Calculated properties

Compound; Symmetry; Case; Functional; Result
HfGeTe4; No. 31; -; r2SCAN+rVV10; formation enthalpy -0.51 eV atom⁻¹
MgVB4; No. 47; NM calculation; r2SCAN meta-GGA; volume per atom 8.4 Å^3/atom